Zn₁₇Al₂ [R3̄m]; r2SCAN meta-GGA; electrons per atom (filled shells, Zn 3d) 10; band centre from the Fermi level (filled shells, Zn 3d) -7.99 eV; electrons per atom (filled shells, Al 3p) 3.1; band centre from the Fermi level (filled shells, Al 3p) -3.97 eV
Sr3SnBr4F4 [P4mm]; r2SCAN meta-GGA; electrons per atom (filled shells, F 2p) 5.7; band centre from the valence band top (filled shells, F 2p) -4.08 eV
C₄H₇NO₆P₂S₂ [P1̄]; r2SCAN+rVV10; electrons per atom (filled shells, O 2p) 5.0; band centre from the valence band top (filled shells, O 2p) -3.60 eV; electrons per atom (filled shells, N 2p) 3.5; band centre from the valence band top (filled shells, N 2p) -6.82 eV; electrons per atom (filled shells, S 3p) 3.7; band centre from the valence band top (filled shells, S 3p) -3.59 eV
Sc4C2Bi [R-3m]; r2SCAN meta-GGA; electrons per atom (filled shells, Sc 3d) 1.7; electrons per atom (filled shells, C 2p) 3.5; band centre from the Fermi level (filled shells, C 2p) -2.40 eV; electrons per atom (filled shells, Bi 6s) 1.8; band centre from the Fermi level (filled shells, Bi 6s) -11.50 eV; electrons per atom (filled shells, Bi 6p) 3.6
InGaWO₆ [P3̄1c]; r2SCAN meta-GGA; electrons per atom (filled shells, Ga 4p) 0.7; band centre from the valence band top (filled shells, Ga 4p) -3.64 eV; electrons per atom (filled shells, W 5d) 3.0; band centre from the valence band top (filled shells, W 5d) -4.11 eV; electrons per atom (filled shells, O 2p) 4.9; band centre from the valence band top (filled shells, O 2p) -2.22 eV
Hf₂ZrMo [P4/mmm]; r2SCAN meta-GGA; electrons per atom (filled shells, Hf 5d) 3.0; band centre from the Fermi level (filled shells, Hf 5d) -1.59 eV; electrons per atom (filled shells, Zr 4d) 3.1; band centre from the Fermi level (filled shells, Zr 4d) -1.22 eV; electrons per atom (filled shells, Mo 4d) 5.4; band centre from the Fermi level (filled shells, Mo 4d) -1.62 eV
MgMnInS₄ [Imma]; r2SCAN meta-GGA; electrons per atom (filled shells, Mn 3d) 5.2; band centre from the Fermi level (filled shells, Mn 3d) -3.53 eV; electrons per atom (filled shells, In 5s) 0.9; band centre from the Fermi level (filled shells, In 5s) -6.99 eV; electrons per atom (filled shells, In 5p) 1.6; electrons per atom (filled shells, S 3p) 4.9
NiPd₄Zn [P4/mmm]; r2SCAN meta-GGA; electrons per atom (filled shells, Ni 3d) 8.7; band centre from the Fermi level (filled shells, Ni 3d) -2.17 eV; electrons per atom (filled shells, Pd 4d) 9.4; band centre from the Fermi level (filled shells, Pd 4d) -2.74 eV; electrons per atom (filled shells, Zn 3d) 10; band centre from the Fermi level (filled shells, Zn 3d) -7.20 eV
Co2(SeO3)Cl2 [P21/m]; r2SCAN+U+rVV10; electrons per atom (filled shells, Co 3d) 7.2; band centre from the valence band top (filled shells, Co 3d) -2.90 eV; electrons per atom (filled shells, Se 4p) 2.0; band centre from the valence band top (filled shells, Se 4p) -5.49 eV; electrons per atom (filled shells, Cl 3p) 5.6; band centre from the valence band top (filled shells, Cl 3p) -2.07 eV
Mn₂Ni₂GeSi [Pmc2₁]; r2SCAN meta-GGA; electrons per atom (filled shells, Ge 4p) 3.4; band centre from the Fermi level (filled shells, Ge 4p) -4.21 eV; electrons per atom (filled shells, Si 3p) 3.3; band centre from the Fermi level (filled shells, Si 3p) -4.33 eV
CoC34O4 [R-3m]; r2SCAN+rVV10; electrons per atom (filled shells, Co 3d) 7.7; band centre from the valence band top (filled shells, Co 3d) -2.80 eV; electrons per atom (filled shells, C 2p) 2.5; band centre from the valence band top (filled shells, C 2p) -5.41 eV; electrons per atom (filled shells, O 2p) 4.4; band centre from the valence band top (filled shells, O 2p) -6.91 eV
EuIr3Ge7 [R-3c]; r2SCAN meta-GGA; electrons per atom (filled shells, Eu 5d) 2.0; band centre from the Fermi level (filled shells, Eu 5d) -4.20 eV; electrons per atom (filled shells, Eu 4f) 6.7; band centre from the Fermi level (filled shells, Eu 4f) -0.51 eV; electrons per atom (filled shells, Ir 5d) 8.0; band centre from the Fermi level (filled shells, Ir 5d) -3.25 eV
C14H10Br2CoN2S2 [P2/c]; r2SCAN+rVV10; electrons per atom (filled shells, C 2p) 2.8; band centre from the valence band top (filled shells, C 2p) -5.33 eV; electrons per atom (filled shells, S 3p) 3.7; band centre from the valence band top (filled shells, S 3p) -4.21 eV; electrons per atom (filled shells, Br 4p) 5.6; band centre from the valence band top (filled shells, Br 4p) -1.73 eV
Tb₂Co₃Ga₉ [Cmcm]; r2SCAN meta-GGA; electrons per atom (filled shells, Ga 4p) 2.1; band centre from the Fermi level (filled shells, Ga 4p) -3.69 eV
Y₄O(NO₃)(OH)₉ (yttrium oxide hydroxide nitrate) [P2₁]; r2SCAN meta-GGA; electrons per atom (filled shells, N 2p) 1.8; band centre from the valence band top (filled shells, N 2p) -7.82 eV; electrons per atom (filled shells, H 1s) 0.3; band centre from the valence band top (filled shells, H 1s) -5.02 eV; electrons per atom (filled shells, Y 4d) 1.1; band centre from the valence band top (filled shells, Y 4d) -2.33 eV
SnMo(PO₄)₂ [C2/m]; r2SCAN+U; electrons per atom (filled shells, P 3p) 1.0; band centre from the valence band top (filled shells, P 3p) -6.23 eV; electrons per atom (filled shells, O 2p) 5.0; band centre from the valence band top (filled shells, O 2p) -4.09 eV
Y8RhGa2 [C2/m]; r2SCAN meta-GGA; electrons per atom (filled shells, Ga 4p) 2.6; band centre from the Fermi level (filled shells, Ga 4p) -1.69 eV
AgInBi₂ [P4/mmm]; r2SCAN+rVV10; electrons per atom (filled shells, Ag 4d) 9.8; band centre from the Fermi level (filled shells, Ag 4d) -5.13 eV; electrons per atom (filled shells, In 5s) 1.6; band centre from the Fermi level (filled shells, In 5s) -4.41 eV; electrons per atom (filled shells, In 5p) 1.5; electrons per atom (filled shells, Bi 6s) 1.9
NiCN₂ (nickel carbodiimide) [P6₃/mmc]; r2SCAN meta-GGA; electrons per atom (filled shells, Ni 3d) 8.4; band centre from the valence band top (filled shells, Ni 3d) -2.12 eV; electrons per atom (filled shells, C 2p) 1.9; band centre from the valence band top (filled shells, C 2p) -6.08 eV; electrons per atom (filled shells, N 2p) 4.0; band centre from the valence band top (filled shells, N 2p) -5.14 eV
RhIr₃Ga₄ [P4/mmm]; r2SCAN meta-GGA; electrons per atom (filled shells, Rh 4d) 8.4; band centre from the Fermi level (filled shells, Rh 4d) -3.33 eV; electrons per atom (filled shells, Ir 5d) 8.1; band centre from the Fermi level (filled shells, Ir 5d) -3.71 eV; electrons per atom (filled shells, Ga 4s) 1.0; band centre from the Fermi level (filled shells, Ga 4s) -8.69 eV
RuCuZnGa [Pmmm]; r2SCAN meta-GGA; electrons per atom (filled shells, Ga 4s) 1.2; band centre from the Fermi level (filled shells, Ga 4s) -7.82 eV; electrons per atom (filled shells, Ga 4p) 2.5; band centre from the Fermi level (filled shells, Ga 4p) -4.51 eV
Sr₂Pt₄Ge₃Si [P4̄m2]; r2SCAN meta-GGA; electrons per atom (filled shells, Si 3p) 2.9; band centre from the Fermi level (filled shells, Si 3p) -3.57 eV
Sr₂Ir₂Ga₂B [C2/m]; r2SCAN meta-GGA; electrons per atom (filled shells, Ir 5d) 8.1; band centre from the Fermi level (filled shells, Ir 5d) -2.86 eV; electrons per atom (filled shells, Ga 4s) 1.4; band centre from the Fermi level (filled shells, Ga 4s) -6.21 eV; electrons per atom (filled shells, Ga 4p) 2.5; band centre from the Fermi level (filled shells, Ga 4p) -2.27 eV
La4Ni3FeO12 [P-1]; r2SCAN+U; electrons per atom (filled shells, La 5d) 1.1; band centre from the Fermi level (filled shells, La 5d) -3.43 eV; electrons per atom (filled shells, La 4f) 0.2; band centre from the Fermi level (filled shells, La 4f) -2.55 eV; electrons per atom (filled shells, Ni 3d) 8.1; band centre from the Fermi level (filled shells, Ni 3d) -3.79 eV
C7H18N2 [Cmc21]; r2SCAN+rVV10; electrons per atom (filled shells, C 2p) 3.0; band centre from the valence band top (filled shells, C 2p) -4.81 eV; electrons per atom (filled shells, H 1s) 0.7; band centre from the valence band top (filled shells, H 1s) -5.25 eV; electrons per atom (filled shells, N 2p) 4.2; band centre from the valence band top (filled shells, N 2p) -4.04 eV
KPdBrF2 [Cmcm]; r2SCAN meta-GGA; electrons per atom (filled shells, F 2p) 5.6; band centre from the Fermi level (filled shells, F 2p) -4.30 eV
BaAg₄Si₂ [Cmmm]; r2SCAN meta-GGA; electrons per atom (filled shells, Ba 5p) 6.0; band centre from the Fermi level (filled shells, Ba 5p) -13.30 eV; electrons per atom (filled shells, Ag 4d) 9.8; band centre from the Fermi level (filled shells, Ag 4d) -5.06 eV; electrons per atom (filled shells, Si 3p) 3.4; band centre from the Fermi level (filled shells, Si 3p) -2.90 eV
La4TiO4Se4 [C2/m]; r2SCAN meta-GGA; electrons per atom (filled shells, La 5d) 1.4; band centre from the valence band top (filled shells, La 5d) -2.98 eV; electrons per atom (filled shells, La 4f) 0.2; band centre from the valence band top (filled shells, La 4f) -2.08 eV; electrons per atom (filled shells, Ti 3d) 2.3; band centre from the valence band top (filled shells, Ti 3d) -3.17 eV
K2NaInH6 [Fm-3m]; r2SCAN meta-GGA; electrons per atom (filled shells, K 3p) 6.0; band centre from the valence band top (filled shells, K 3p) -13.76 eV; electrons per atom (filled shells, In 5s) 0.9; band centre from the valence band top (filled shells, In 5s) -6.43 eV; electrons per atom (filled shells, In 5p) 2.1; band centre from the valence band top (filled shells, In 5p) -3.03 eV
La2CoRuSi2 [P-4m2]; r2SCAN meta-GGA; electrons per atom (filled shells, Ru 4d) 7.4; band centre from the Fermi level (filled shells, Ru 4d) -2.82 eV; electrons per atom (filled shells, Si 3p) 2.8; band centre from the Fermi level (filled shells, Si 3p) -3.05 eV
C₆H₂Br₂Cl₃NO [P2₁/c]; r2SCAN+rVV10; electrons per atom (filled shells, C 2p) 2.4; band centre from the valence band top (filled shells, C 2p) -5.39 eV; electrons per atom (filled shells, H 1s) 0.6; band centre from the valence band top (filled shells, H 1s) -7.43 eV; electrons per atom (filled shells, O 2p) 4.6; band centre from the valence band top (filled shells, O 2p) -3.94 eV
Ca₂CuGa₃Ge₄ [P4̄m2]; r2SCAN meta-GGA; electrons per atom (filled shells, Cu 3d) 9.8; band centre from the Fermi level (filled shells, Cu 3d) -3.24 eV; electrons per atom (filled shells, Ga 4s) 1.1; band centre from the Fermi level (filled shells, Ga 4s) -7.32 eV; electrons per atom (filled shells, Ga 4p) 2.3; band centre from the Fermi level (filled shells, Ga 4p) -4.67 eV